Compound; Space group; System; Functional; Remark; Result
6H-BaFeO₃; P6₃/mmc, #194; Ru_Fe (site 2 of 2), substituted fraction x = 1/6; PBEsol; doubtful; ΔE_sub 0.88 eV
cubic HfIrCoIn; F-43m, #216; -; PBEsol; -; "electronic density of states near the Fermi level (within about 0.2 eV) 0.366 states/eV per atom; average band velocity magnitude at EF 4.188 10⁵ m/s; spin polarisation in the vicinity of the Fermi level 63.24 %; GH 72.73 GPa; isotropic Young's modulus in the Voigt–Reuss–Hill (VRH) scheme 193.9 GPa; elastic stiffness coefficient c11 251.9 GPa"
Au2Cu2Sn; P4/mbm; (100) surface, 13.8 Å film; SG4; doubtful: it includes the strain energy of another functional's geometry; surface energy 1.17 J m-2
monoclinic HfZr₅C₄; C2/m, #12; (100) surface plane, thickness t = 20.8 Å; HSE06; -; workfunction 2.89 eV